MS2 gives Sr2SnPbH12 [R-3] a formation energy of 0.03 eV per atom.

MACE-MPA-0 (machine-learned potential) gives Mg4Pd2Ag3 [P-3m1] a formation energy of -0.42 eV per atom.